1. scheelite SrWO4 (space group I41/a), (001) surface: band alignment in G0W0 (on r²SCAN's bands) IP (G0W0, most stable surface) 8.84 eV, EA (G0W0, most stable surface) 1.79 eV
2. melilite-type strontium magnesium disilicate (001): band alignment in G0W0 (on r²SCAN's bands) IP (G0W0, most stable surface) 5.40 eV, EA (G0W0, most stable surface) -2.38 eV
3. BiLa6O12Y (21-34) (space group R-3, #148): band alignment in G0W0 (on r²SCAN's bands) (remark: about 0.7 eV less on a face of like energy) IP (G0W0, most stable surface) 4.77 eV, G0W0 electron affinity 0.03 eV
4. AlFO4Sr3 (001) (space group P4/nmm, #129): band alignment in G0W0 (on r²SCAN's bands) IP (G0W0, most stable surface) 5.12 eV, EA (G0W0, most stable surface) -0.54 eV
5. Ga3BN4 (space group Cm), (010) surface: band alignment in G0W0 (on r²SCAN's bands) (remark: the crystal distorts in a learned potential) IP (G0W0, most stable surface) 6.56 eV, G0W0 electron affinity 2.57 eV
6. anhydrite (calcium sulfate) (space group Cmcm, #63), (100) surface: band alignment in G0W0 (on r²SCAN's bands) IP (G0W0, most stable surface) 10.06 eV, EA (G0W0, most stable surface) 0.26 eV
7. 4H-silicon carbide (11-20): band alignment in G0W0 (on r²SCAN's bands) IP (G0W0, most stable surface) 6.95 eV, G0W0 electron affinity 3.48 eV; vs measured: SiC (4H, P63mc): electron affinity = 3.17 eV; SiC (phase not stated): ionisation energy = 6.5 eV (approximate value)
8. Cd10F4O4P2S9 (001) (space group P-4, #81): band alignment in G0W0 (on r²SCAN's bands) (remark: the crystal distorts in a learned potential) IP (G0W0, most stable surface) 8.14 eV, G0W0 electron affinity 5.56 eV